DFT results

Within transition-state theory on ωB97M-V//r2SCAN+rVV10, the reaction O-H* + HfCl4 → O-HfCl3* + HCl at a full inhibitor layer of tris(dimethylamino)(methyl)silane (bound by SiMe(NMe2)3 + H* → SiC5H15N2* + C2H7N; 1.4 per nm²), less one molecule per cell, on a-SiO<sub>2</sub> (4.1 OH/nm²) (1.45 nm² supercell, gas pressure 10 Pa) (remark: not checked against measurements; one patch of a glass that a learned potential made; the slab has a lower form; with estimated vibrations) is found to have a log10 of the net rate per site in s⁻¹, ignoring competing reactions (150 °C) of 4.0, a log10 of the net rate per site in s⁻¹, ignoring competing reactions (250 °C) of 4.1 and a log10 of the net rate per site in s⁻¹, ignoring competing reactions (350 °C) of 4.1. An ordered monolayer of the amine C6H7N (R-NH2 → RNH2*, R = phenyl) on (001) face of bare monoclinic HfO<sub>2</sub> (3.79 × 10¹⁴ molecules/cm², 2 per cell) was studied in optB88-vdW on rev-vdW-DF2 geometries (remark: not checked against measurements), where its reaction energy per molecule (from the uncoated surface and the gas, negative if favourable) equals -1.87 eV. An O atom (bonded to 3 In and 1 Ga at 1.85 to 2.64 Å) in low-density amorphous InGaZnO<sub>4</sub> (5.24 g/cm³) (pristine structure from quench run 4) was studied in r²SCAN (remark: such values missed their lab check; a learned potential made the glass; the sign means little, as η is near 1), where its quadrupole coupling C_Q of ¹⁷O equals 2.96 MHz and its field-gradient asymmetry η equals 0.91. The etch step (*Si)CF3 + HF(g) → *SiF + CHF3(g) (HF breaking the last C-Si back bond; once the site has reacted with 2 F2; C in place of the reacting Si atom) on Si(100)-(2×1), with one F on each dimer atom (1.18 nm² cell) was studied in HSE06-D3(BJ)//r2SCAN+rVV10 with a CCSD(T) cluster correction (remark: not checked against measurements; may include the relief of strain in an etched pit), where its reaction energy (from the separated reactants to the separated products) equals -1.57 eV, its reaction energy (from the separated reactants to the adsorbed products, before desorption) equals -1.79 eV and its desorption energy of the gaseous product equals 0.22 eV. Within RPBE, a cluster of 2 palladium atoms on the ruthenium (0001) surface with a quarter monolayer of oxygen ordered (2×2) in hcp hollow sites (lowest-energy geometry found, no chemical reaction with the support) (remark: the same calculation in r2SCAN+rVV10 missed its lab check) is found to have a binding energy per atom against isolated adatoms (positive if bound) of -0.04 eV, an energy to detach one atom as an isolated adatom of -0.08 eV and a binding energy per atom against free atoms (positive if bound) of 2.59 eV. Within r2SCAN+rVV10, tetragonal (P42/nmc) HfO2 with Y on 6.25% of the cation sites and Nb on 6.25% of the cation sites (clamped to the polar phase's (001) plane at 0% biaxial strain, in its own lowest orientation, one quasi-random Hf28Y2Nb2O64 cell) (remark: the tetragonal cell is distorted, and is tetragonal only on average) is found to have a mean Born effective charge of Y of 3.99 e, a mean Born effective charge of Hf of 5.27 e, a mean Born effective charge of Nb of 6.03 e and a mean Born effective charge of O of -2.62 e. Within HISS, Cl on O's site in amorphous Ga-Zn oxide (Ga:Zn = 1:5) (Fermi level at the conduction band minimum, against ½Cl2 and ½O2) (remark: a learned potential made the glass; not checked against measurements) is found to have a standard deviation over sites of the formation energy (charge +1) of 0.74 eV.